First-principles data

We ran r2SCAN on CrN5Ti4 [I4/m] and found that its average volume per atom is 9 A^3/atom. When As2In3Sb [I-4m2] is calculated with PBEsol, the lowest zone-center optical phonon frequency (negative if imaginary) is 38.81 1/cm. When BrI2K3 [P4/mmm] is calculated with PBEsol, the conduction-band effective mass is 0.31 m_0. We ran PBEsol on Co2Fe3Mn [P-3m1] (+1.5% biaxial strain in the (0001) plane, other dimensions held) and found that its average distance from each atom to its closest neighbor is 2.418 angstrom, its shortest Co nearest-neighbour distance is 2.416 angstrom and its d_max from Co to its first coordination shell is 2.454 angstrom. We ran SevenNet-l3i5 (machine-learned potential) on Co4Fe5Pt [P4/mmm] and found that its average volume per atom is 11 A^3/atom. When C12CaLa [P4/mmm] (on the lattice of SrLaC12) is calculated with LDA, the density of states within about 0.4 eV of the Fermi energy is 0.692 states/eV per atom. When B2Co3Hf [P6/mmm] is calculated with PBE, the enthalpy of formation is -0.6 eV per atom. We ran PBEsol on BN2Sc [P4/mmm] and found that its bulk modulus is 218 GPa. We ran PBEsol on Pb3S2Se [Cmmm] and found that its conduction-band effective mass is 0.16 m_0. We ran PBEsol on α-BiFeO3 (-3% uniaxial strain along [1-100]) and found that its theoretical direct gap Eg,dir is 0.823 eV. When Hf2S6Zr [R-3] (+2.25% biaxial strain in the (0001) plane, other dimensions held) is calculated with PBE0@PBE, the theoretical bandgap energy is 2.6 eV. We ran LAK on AsClMg2 [R3m] (+1.5% biaxial strain in the (0001) plane) and found that its energy difference ΔE with respect to the unstrained lattice is 3.430 meV atom⁻¹ and its mean in-plane stress (negative in compression) is 1.364 GPa. We ran PBEsol on Mg3MnZn2O6 [P3m1] (P3m1 order with 12% unlike pairs) and found that its density of states within about 0.4 eV of the Fermi energy is 0.044 states/eV per atom, its near-EF spin polarization is 63.35 %, its largest on-site spin moment is 3.832 μB and its energy per atom referenced to the P3m1-ordered phase with 25% unlike pairs is -0.130 meV atom⁻¹. We ran PBEsol on Li2BeSiO4 [Pc] (+1.5% uniaxial strain along [010]) and found that its d_max from O to its first coordination shell is 1.668 angstrom and its strain averaged over the two transverse directions is -0.377 %. We ran PBE0 on ordered Ge0.5Sn0.5O2 [Cmmm] and found that its theoretical bandgap energy is 3.2 eV. When Ga4N6ScY [Cm] (+0.8% biaxial strain in the (100) plane) is calculated with PBEsol, the average volume per atom is 13 A^3/atom.